Computed values

| crystal | case | functional | forming H–Cl bond length [Å] | Mayer bond order of the developing hydrogen–chlorine bond |
|---|---|---|---|---|
| the transition state of the gas-phase protolysis MoO2(CH3O)Cl + CH3OH → MoO2(CH3O)2 + HCl | singlet path | ωB97X-D3(BJ) | 1.49 | 0.60 |